Calculated properties

SnSi3CGe3 (space group Cm, no. 8) was studied in DFT-PBE, where its shortest distance between two atoms equals 1.919 Å.